Computed values

With r2SCAN+rVV10//rev-vdW-DF2, we obtain for O2 on Ru(10-15) with 1.2 chd nm⁻² preadsorbed (1.69 nm² cell, chd: 1,3-cyclohexadiene) (remark: the same calculation in rev-vdW-DF2 missed its lab check on clean surfaces; an adsorbed state may be short-lived; it may split as it lands; the clean surface's cell may differ in width) a ΔE_ads relative to the clean surface (positive = weaker adsorption) of 0.11 eV.